Within DFT-r2SCAN, a (111)-oriented surface of CrGa4 (space group #58) (remark: perhaps lowered by a distortion) is found to have a surface energy of 0.88 J/m². Within DFT-r2SCAN, a (100)-oriented surface of YMoC2 (space group #62) is found to have a surface energy of 2.12 J/m². A (100)-oriented surface of As16S17 (space group #1) was studied in r2SCAN+rVV10, where its surface energy equals 0.15 J/m². A (010)-oriented surface of Ga3BN4 (space group #8) was studied in DFT-r2SCAN, where its surface energy equals 1.38 J/m². Within DFT-r2SCAN, a (110)-oriented surface of Mn5Ga3 (space group #65) is found to have a surface energy of 1.44 J/m². A (211)-oriented surface of cubic ZrO2 was studied in DFT-r2SCAN, where its surface energy equals 1.41 J/m². When ZrO2 (monoclinic, P21/c) is measured, the mean surface energy is 3.4 J/m² (surface enthalpy, anhydrous surface, averaged over facets, calorimetry on nanoparticles). Within DFT-r2SCAN, the (311) surface of YZrFe4 (space group F-43m) is found to have a surface energy of 1.90 J/m². The (211) surface of ZrAsS (space group P4/nmm) was studied in r2SCAN+rVV10, where its surface energy equals 0.70 J/m². Within DFT-r2SCAN, a (111)-oriented surface of cubic Ti2C is found to have a surface energy of 2.47 J/m². Within DFT-r2SCAN, the (10-14) surface of Sr2O(CN2) (space group R-3m) is found to have a surface energy of 0.47 J/m². Within DFT-r2SCAN, a (112)-oriented surface of BaSO4 (space group #141) is found to have a surface energy of 0.42 J/m². A (100)-oriented surface of alpha-TeO2 was studied in DFT-r2SCAN, where its surface energy equals 0.46 J/m². Within DFT-r2SCAN, a (10-1)-oriented surface of CaSc4O6 (space group #12) is found to have a surface energy of 0.80 J/m². A (10-14)-oriented surface of dolomite-type SrSn(BO3)2 was studied in DFT-r2SCAN, where its surface energy equals 0.86 J/m². A (120)-oriented surface of wurtz-stannite Cu2MnSiSe4 was studied in DFT-r2SCAN, where its surface energy equals 0.25 J/m². Within DFT-r2SCAN, a (10-10)-oriented surface of Ca3AsP2 (space group #189) is found to have a surface energy of 1.06 J/m². Within DFT-r2SCAN, a (10-17)-oriented surface of Ca2PH (space group #166) (remark: perhaps lowered by a distortion) is found to have a surface energy of 0.45 J/m². Within r2SCAN+rVV10, a (11-1)-oriented surface of Rb3DyO3 (space group #12) is found to have a surface energy of 0.37 J/m². Within DFT-r2SCAN, a (001)-oriented surface of Ba2LaFe3O9 (space group #123) is found to have a surface energy of 1.03 J/m². Within DFT-r2SCAN, the (010) surface of Si2Se (space group Cmcm) is found to have a surface energy of 0.04 J/m². The (111) surface of LiNiO2 (space group C2/m) was studied in DFT-r2SCAN, where its surface energy equals 0.62 J/m². A (310)-oriented surface of YAl (space group #221) was studied in DFT-r2SCAN, where its surface energy equals 1.34 J/m². A (112)-oriented surface of ZrNiZn4 (space group #63) (non-spin-polarized) was studied in DFT-r2SCAN, where its surface energy equals 1.46 J/m². The (130) surface of VCr2C2 (space group Cmcm) (no spin) was studied in DFT-PBEsol, where its surface energy equals 2.35 J/m². Within DFT-r2SCAN, a (210)-oriented surface of spinel Mg2GeO4 is found to have a surface energy of 1.92 J/m². Within DFT-r2SCAN, a (201)-oriented surface of BaIn6 (space group #125) is found to have a surface energy of 0.48 J/m². A (031)-oriented surface of ordered Ba0.75Ca0.25O (space group #38) was studied in DFT-r2SCAN, where its surface energy equals 0.54 J/m². A (111)-oriented surface of Mn13Fe3 (space group #38) was studied in DFT-r2SCAN, where its surface energy equals 1.77 J/m². The (010) surface of CaAs3 (space group P-1) was studied in r2SCAN+rVV10, where its surface energy equals 0.54 J/m². A (110)-oriented surface of Rb2S3 (space group #36) was studied in r2SCAN+rVV10, where its surface energy equals 0.27 J/m². The (061) surface of V2RuB2 (space group Cmmm) was studied in DFT-r2SCAN, where its surface energy equals 3.42 J/m². A (100)-oriented surface of CrReOF5·4H2O (space group #4) was studied in r2SCAN+U+rVV10, where its surface energy equals 0.64 J/m².